Computed values

Sb/Au(100) (single adatom); transition-state theory on r²SCAN+rVV10 (remark: this method missed its lab check on barriers); per-path rate constant for hopping in the lowest-barrier direction at 25 °C 0.00032 s⁻¹; per-path rate constant for hopping in the lowest-barrier direction at 100 °C 0.49 s⁻¹; per-path rate constant for hopping in the lowest-barrier direction at 250 °C 2100 s⁻¹; per-path rate constant for hopping in the lowest-barrier direction at 400 °C 210000 s⁻¹
Pt/Os(0001) (single adatom); transition-state theory on PBEsol with r²SCAN+rVV10's prefactor (remark: the same calculation in r2SCAN+rVV10 missed its lab check on barriers); per-path rate constant for hopping in the lowest-barrier direction at 25 °C 1.9e+06 s⁻¹; per-path rate constant for hopping in the lowest-barrier direction at 100 °C 3.1e+07 s⁻¹; per-path rate constant for hopping in the lowest-barrier direction at 250 °C 7.5e+08 s⁻¹; per-path rate constant for hopping in the lowest-barrier direction at 400 °C 4.4e+09 s⁻¹